Computed values

Compound, Space group, Case, Theory, Result
titanium molybdenum nitride (TiMoN), "I41md, tetragonal", "(110) face, 7.4 Å thick layer", PBEsol, density of electronic states g(E) within roughly 0.2 eV on either side of the Fermi level 0.833 states/eV per atom
MoAl5, P6322, "neutral Al-on-Mo antisite, 48-atom cell", LDA, density of electronic states g(E) within roughly 0.4 eV on either side of the Fermi level 0.283 states/eV per atom